Computed values

intact Si–Si bond near the interface between SiO2 and relaxed Si0.25Ge0.75(001), 1.3 Å into the Si0.25Ge0.75 from interface 2, at a site bonded to 1 Ge + 2 O + 1 Si | TASK (remark: one site in one model; shallow levels aren't counted) | sole stable charge state within the Si0.25Ge0.75 band gap 0.00 e